First-principles data

Compound	Case	Theory	Remark	Result
2×1-reconstructed (100) face of silicon with one hydrogen atom chemisorbed on every dimer atom	band of the wag of CH2 bonded to two C (one mode per cell) at the reacting site after the step Si-H* + Si(nPr)(OMe)3 → Si-Si(nPr)(OMe)2* + MeOH, in-plane cell area of 1.2 nm²	DFT (PBEsol)	not checked against measurements; the product may have lower forms; rough, from few k-points	infrared intensity (per cell, summed over both in-plane directions) 5.0 km/mol
Ge(100)-(2×1):H,OH (one of each per dimer, OH at the same end of every dimer in a row)	band of the bend of OH bonded to Ge (the lower in wavenumber of 2 such; one mode per cell) at the reacting site after the step O-H* + SiMe3(NMe2) → O-SiMe3* + HNMe2, in-plane cell area of 1.3 nm²	rev-vdW-DF2	not checked against measurements; the product may have lower forms	infrared intensity (per cell, field normal to the surface) 25 km/mol
hydroxylated α-Al2O3(0001) surface with 15.3 bridging OH groups per nm²	band of the bend of OH bonded to two Al (the 3rd highest in wavenumber of 4 such; 2 modes per cell) at the reacting site after the step O-H* + Hf(MeCp)2Me(OMe) → O-Hf(MeCp)2(OMe)* + CH4, in-plane cell area of 1.4 nm²	r2SCAN+rVV10	not checked against measurements; the product may have lower forms; less sure, as it couples to atoms that were held	infrared intensity (per cell, field normal to the surface) 26 km/mol
α-cristobalite SiO2(101) slab bearing 4.9 single silanols (≡Si-OH) per square nanometer of surface	band of the O-H stretch of weakly hydrogen-bonded OH bonded to Si (one mode per cell) at the reacting site before the step O-H* + Hf(NEtMe)4 → O-Hf(NEtMe)3* + HNEtMe, in-plane cell area of 1.6 nm²	DFT (PBEsol)	not checked against measurements; rough, from few k-points	infrared intensity (per cell, summed over both in-plane directions) 540 km/mol
hydroxylated wurtzite ZnO(0001) (5.6 bridging OH/nm²)	band of the rock of CH3 bonded to Si (mixed with the antisymmetric Si-C stretch of CH3 bonded to Si; the 2nd highest in wavenumber of 3 such; 2 modes per cell) at the reacting site after the step O-H* + SiMe3(NMe2) → O-SiMe3* + HNMe2, in-plane cell area of 1.1 nm²	DFT (PBEsol)	not checked against measurements; the slab has an unscreened polarization field; the product may have lower forms; rough, from few k-points	infrared intensity (per cell, summed over both in-plane directions) 53 km/mol
AlN(10-10), with one NH2 on each top Al and one H on each top N	band of the Al-N stretch of NH2 bonded to Al (mixed with the motion of the slab's own bonds; 2 modes per cell) at the reacting site before the step N-H* + HfCl4 → N-HfCl3* + HCl, 0.9 nm² cell	r2SCAN+rVV10	not checked against measurements	infrared intensity (per cell, field normal to the surface) 1.4 km/mol
HfO2(-111) (monoclinic, hydroxylated, terminal OH 2.3/nm², bridging OH 2.3/nm², H2O 2.3/nm²)	band of the wag of OH2 bonded to Hf (mixed with the rock of OH2 bonded to Hf; the higher in wavenumber of 2 such; 3 modes per cell), in-plane cell area of 1.3 nm²	r2SCAN+rVV10	not checked against measurements	infrared intensity (per cell, field normal to the surface) 220 km/mol
pristine Ru(0001)	band of the Ru-C stretch of CH2 bonded to C and three Ru (mixed with the skeletal bend at Ru bonded to C and 9 Ru; one mode per cell) at the reacting site before the step Et* + H* → C2H6 (earlier: C2H6 dissociates at a bond to H), in-plane cell area of 1.0 nm²	r2SCAN+rVV10	not checked against measurements	infrared intensity (per cell, field normal to the surface) 0.1 km/mol
clean GaN(0001)-2×2 with Ga adatoms	band of the bend of GaH bonded to three N (mixed with the wag of H bonded to two Ga; 2 modes per cell) at the reacting site after the step H2(g) → H* + H* (at an adatom and the nearest rest atom (bare Ga and bare Ga)), in-plane cell area of 1.0 nm²	rev-vdW-DF2	not checked against measurements; the product may have lower forms; less sure, as it couples to atoms that were held	infrared intensity (per cell, field normal to the surface) 0.0 km/mol
β-Si3N4(0001) with surface densities of 6.0 nm⁻² for NH2 and 6.0 nm⁻² for NH	band of the symmetric N-C stretch of CH3 bonded to N (mixed with the rock of CH3 bonded to N; 2 modes per cell) at the reacting site after the step N-H* + HfCp(NMe2)3 → N-Hf(C5H5)(NMe2)2* + HNMe2, in-plane cell area of 1.5 nm²	DFT (PBEsol)	not checked against measurements; the product may have lower forms; rough, from few k-points	infrared intensity (per cell, summed over both in-plane directions) 310 km/mol